DFT results

r2SCAN on r2SCAN+rVV10 geometries gives a C atom (in C4H10AlO; bonded to 3 H and C; one of 2 alike) of the adsorbed product of the step AlMe2(OiPr) → AlMe(OiPr)* + Me* on pristine copper (111) substrate (θ = 1.14 nm⁻²) (remark: the product may have lower forms) a Bader charge of C (ground state) of -0.02 e, a Bader charge of C (with the core hole, counting its charge) of -1.13 e, an adsorbate's gain of Bader electrons with the core hole (which overstates the charge transfer) of 0.47 and a range of the initial-state C 1s shifts over the like atoms (highest less lowest) of 0.07 eV.